Hf$_{2}$ZrSiO$_{8}$ [I$\bar{4}$] by DFT (PBE) (remark: doubtful: it includes the strain energy of another functional's geometry) => ΔH$_{mix}$ relative to HfSiO$_{4}$ (I41/a) and HfZrO$_{4}$ (I41/a) -6.267 meV per atom